Computed values

* BaPt5Sn3 (Cmcm): r2SCAN unscreened plasma energy of free electrons 3.10 eV, least unscreened plasma energy over polarisations 2.49 eV, lowest plasmon 11.85 eV, plasmonic quality −ε1/ε2 at 633 nm 0.16, sunlight absorbed by an opaque piece 42 %, daylight through a 10 nm film 29 %
* Ti5Ni4Ru (P4/mmm): r2SCAN unscreened plasma energy of free electrons 4.55 eV, least unscreened plasma energy over polarisations 3.48 eV, lowest plasmon 14.62 eV, sunlight absorbed by an opaque piece 44 %, daylight through a 10 nm film 29 %, width of hyperbolic range 0.00 eV
* AuBi (Cmcm): r2SCAN unscreened plasma energy of free electrons 7.70 eV, least unscreened plasma energy over polarisations 7.11 eV, lowest plasmon 10.24 eV, plasmonic quality −ε1/ε2 at 633 nm 0.65, sunlight absorbed by an opaque piece 27 %, daylight through a 10 nm film 20 %
* SrRh6Se8 (R-3): r2SCAN unscreened plasma energy of free electrons 1.51 eV, least unscreened plasma energy over polarisations 1.21 eV, lowest plasmon 19.11 eV, sunlight absorbed by an opaque piece 52 %, daylight through a 10 nm film 28 %, width of hyperbolic range 0.00 eV
* Sc2PtAu (Pmc2_1): r2SCAN unscreened plasma energy of free electrons 3.40 eV, least unscreened plasma energy over polarisations 2.81 eV, lowest plasmon 11.96 eV, sunlight absorbed by an opaque piece 44 %, daylight through a 10 nm film 32 %, width of hyperbolic range 0.00 eV
* CaAgIn5 (P4/mmm): r2SCAN unscreened plasma energy of free electrons 6.55 eV, least unscreened plasma energy over polarisations 5.71 eV, lowest plasmon 11.30 eV, plasmonic quality −ε1/ε2 at 633 nm 1.2, sunlight absorbed by an opaque piece 22 %, daylight through a 10 nm film 22 %
* YZrIr (P-62m): r2SCAN unscreened plasma energy of free electrons 2.91 eV, least unscreened plasma energy over polarisations 2.59 eV, lowest plasmon 13.14 eV, sunlight absorbed by an opaque piece 48 %, daylight through a 10 nm film 32 %, width of hyperbolic range 0.00 eV
* Ag7Au2Al2 (C2/m): r2SCAN unscreened plasma energy of free electrons 6.31 eV, least unscreened plasma energy over polarisations 5.42 eV, plasmonic quality −ε1/ε2 at 633 nm 0.83, sunlight absorbed by an opaque piece 26 %, daylight through a 10 nm film 28 %, width of hyperbolic range 0.00 eV